First-principles data

- bare TiN(100), surface N atom (bonded to 5 Ti, and to Si of the adsorbate; 0.3 Å above the adsorbate-free surface's top heavy atom) beside intact adsorbed SiCl4, coverage 0.86 per nm²: PBEsol ΔSCF on r²SCAN+rVV10 geometries (remark: its lab check passed, but had no case like this; at best metastable, as a reacted form is lower) N 1s core-level binding energy relative to EF (calibrated against one experimental peak) 397.78 eV, ΔEB(N 1s) relative to the substrate line 0.35 eV
- pristine Ir(111), N atom (in C2H6N; bonded to 2 C, and to Ir of the surface) of reacted Sn(NMe2)4 (split into C6H18N3Sn (on Ir) and C2H6N (on Ir)), coverage 0.98 per nm²: PBEsol ΔSCF on r²SCAN+rVV10 geometries (remark: its lab check passed, but had no case like this; other products may be lower) N 1s core-level binding energy relative to EF (calibrated against one experimental peak) 397.71 eV
- amorphous SiO2 with a surface OH density of 4.1 nm⁻², N atom (in C4H12NSi; bonded to H, C and Si; accepting an H bond from O) of the adsorbed product of the step O-H* + SiH2(NHtBu)2 → O-SiH2(NHtBu)* + tBuNH2, coverage 0.69 per nm²: r²SCAN ΔSCF on r²SCAN+rVV10 geometries (remark: its lab check passed, but had no case like this; one small patch, and a learned potential made the glass; the surface is metastable, as it has a lower form; the product may have lower forms) N 1s XPS peak position on a binding-energy scale zeroed at the adsorbate-free surface's vacuum level and calibrated with one measured line 404.27 eV
- Ru(0001) surface with a 1/4 ML p(2×2) oxygen adlayer in hcp hollow sites, N atom (in H3N2; bonded to H and N, and to 2 Ru of the surface) of the adsorbed product of the step N2H4 → NHNH2* + H* (N2H4 dissociates at a bond to H), coverage 0.99 per nm²: r²SCAN ΔSCF on r²SCAN+rVV10 geometries (remark: the product may have lower forms) N 1s core-level binding energy relative to EF (calibrated against one experimental peak) 399.32 eV
- clean surface of InGaZnO4 in the amorphous phase, N atom (bonded to 2 C and Ta, and to Zn of the surface) of intact adsorbed Ta(NMe2)5, coverage 0.86 per nm²: HSE06 ΔSCF on r²SCAN+rVV10 geometries (remark: its lab check passed, but had no case like this; one small patch, and a learned potential made the glass; partly dissociated, with a bond stretched by over 18%; at best metastable, as a reacted form is lower; a bond of the surface opens) N 1s XPS peak position on a binding-energy scale zeroed at the adsorbate-free surface's vacuum level and calibrated with one measured line 403.78 eV
- Mo(110), with half a layer of O in threefold hollows (2×1), N atom (in C6H18HfN3; bonded to 2 C and Hf, and to Mo of the surface) of reacted Hf(NMe2)4 (split into C6H18HfN3 (on Mo and O) and C2H6N (on Mo)), coverage 0.89 per nm²: RPBE ΔSCF on r²SCAN+rVV10 geometries (remark: its lab check passed, but had no case like this; other products may be lower) N 1s core-level binding energy relative to EF (calibrated against one experimental peak) 398.28 eV
- β-Si3N4(0001) with 6.0 NH2 and 6.0 NH per nm², N atom (in Cl2H3HfN2; bonded to H, N and Hf) of the adsorbed product of the step N-HfCl3* + N2H4 → N-HfCl2(NHNH2)* + HCl (earlier: HfCl4 binds at N-H and loses Cl as HCl), coverage 0.67 per nm²: PBEsol ΔSCF on r²SCAN+rVV10 geometries (remark: its lab check passed, but had no case like this; the product may have lower forms) N 1s XPS peak position on a binding-energy scale zeroed at the adsorbate-free surface's vacuum level and calibrated with one measured line 402.33 eV, ΔEB(N 1s) relative to the substrate line 1.78 eV
- amorphous Al2O3 bearing 7.2 fluorine atoms per square nanometer, N atom (bonded to 2 H and N) of intact adsorbed N2H4, coverage 0.90 per nm²: HSE06 ΔSCF on r²SCAN+rVV10 geometries (remark: its lab check passed, but had no case like this; one small patch, and a learned potential made the glass; the surface is metastable, as it has a lower form) N 1s XPS peak position on a binding-energy scale zeroed at the adsorbate-free surface's vacuum level and calibrated with one measured line 407.29 eV
- hydroxylated wurtzite ZnO(0001), with 5.6 bridging OH per nm², N atom (in C6H18N3Sn; bonded to 2 C and Sn) of the adsorbed product of the step O-H* + Sn(NMe2)4 → O-Sn(NMe2)3* + HNMe2, coverage 0.92 per nm²: HSE06 ΔSCF on r²SCAN+rVV10 geometries (remark: its lab check passed, but had no case like this; the slab has an unscreened polarization field; the slab's own field lowers the top's lines by roughly 0.2 eV against the substrate's; the product may have lower forms) N 1s XPS peak position on a binding-energy scale zeroed at the adsorbate-free surface's vacuum level and calibrated with one measured line 401.13 eV
- bare (110) face of RuAl, N atom (bonded to 3 F, and to Ru of the surface) of intact adsorbed NF3, coverage 1.00 per nm²: r²SCAN ΔSCF on r²SCAN+rVV10 geometries (remark: its lab check passed, but had no case like this; at best metastable, as a reacted form is lower) N 1s core-level binding energy relative to EF (calibrated against one experimental peak) 404.08 eV
- bare monoclinic HfO2(-111), N atom (in C4H12NSi; bonded to 2 C and Si, and to Hf of the surface) of reacted SiMe2(NMe2)2 (split into C4H12NSi (on Hf and O) and C2H6N (on Hf)), coverage 0.76 per nm²: PBEsol ΔSCF on r²SCAN+rVV10 geometries (remark: its lab check passed, but had no case like this; other products may be lower) N 1s XPS peak position on a binding-energy scale zeroed at the adsorbate-free surface's vacuum level and calibrated with one measured line 404.74 eV
- bare (10-10) face of AlN, N atom (bonded to 2 C, and to Al of the surface) of intact adsorbed pyridine, coverage 1.08 per nm²: r²SCAN ΔSCF on r²SCAN+rVV10 geometries (remark: its lab check passed, but had no case like this; less sure, as electrons probably drifted into a level that the hole pulls down) N 1s XPS peak position on a binding-energy scale zeroed at the adsorbate-free surface's vacuum level and calibrated with one measured line 405.43 eV, ΔEB(N 1s) relative to the substrate line 4.32 eV, screening component of the substrate-referenced nitrogen 1s binding-energy shift 0.52 eV